At the HSE06 on r2SCAN geometries level, an In atom (bonded to 4 O and 1 H; to 6 O without the defect; 1.87 Å from the defect) at interstitial H (charge -1; as H on metal; nearest metals In at 1.8 Å, In at 1.9 Å, Zn at 2.8 Å, Zn at 3.0 Å and Zn at 3.3 Å) in amorphous InGaZnO4 of low density (5.24 g/cm³) (remark: such values missed their lab check, which had only other elements; a learned potential made the glass; usually not the lowest form at this charge; includes a lasting rearrangement of the glass) shows a quadrupole coupling C_Q of ¹¹⁵In of 214 MHz.